DFT results

1. Ge2TeS3 [C2]: PBEsol compression modulus 19 GPa